{"formula": "rock-salt GaTe", "sg": "Fm-3m", "xc": "PBEsol", "density of states within about 0.2 eV of the Fermi energy [states/eV per atom]": 0.388, "mean Fermi velocity ⟨vF⟩ [10⁵ m/s]": 11.75}